Computed values

crystal; space group; system; functional; remark; result
4H-SiC; P63mc; Se on C's site, 4H polytype, charge +1, spin 1/2, on the hexagonal site of C, about Cs symmetry, nucleus: C with 4 Si at 1.85 to 1.89 Å, 4.4 Å from the atom with the most spin, mean of 3 alike; r²SCAN on HSE06 geometries; in a test radical the isotropic part was over 25% off the all-electron value; "¹³C Fermi contact term a 21.0 MHz; ¹³C anisotropic hyperfine parameter b (A∥ = a + 2b) 0.97 MHz"
beta-gallium sesquioxide; #12; molybdenum replacing gallium (MoGa), charge +1, spin 1, on the Ga site with 6 O at a mean 2.00 Å, about C1 symmetry, nucleus: Ga with 4 O at 1.82 to 1.87 Å, 3.36 Å from the atom with the most spin; HSE06 hybrid DFT; the isotropic part lacks core polarization; "⁶⁹Ga isotropic hyperfine coupling 34.8 MHz; anisotropic part (A∥ − a_iso)/2 of the ⁶⁹Ga hyperfine interaction 1.71 MHz"
rutile TiO2; P42/mnm; Os on Ti's site, charge +1, spin 3/2, about D2h symmetry, nucleus: Os with 6 O at 1.94 to 1.96 Å, part of the defect and with the most spin; PBEsol on HSE06 geometries; "transition-metal guests' couplings missed their lab check; much of the isotropic part may be the PAW potential's error; the PAW potential made test molecules' isotropic parts too large; the orbital term is left out, and may be large; the isotropic part lacks core polarization"; isotropic part of the ¹⁸⁹Os hyperfine tensor -186 MHz
alpha-quartz silicon(IV) oxide; #154; complex formed by germanium replacing silicon and copper at an interstitial site (Ge_Si–Cuᵢ), in its lowest form at each charge; r2SCAN meta-GGA; not checked against measurements; "relaxation volume in charge state +2 with the Fermi level at the valence band maximum 3.7 Å3; relaxation volume in charge state +2 with the Fermi level at the conduction band minimum 33.5 Å3"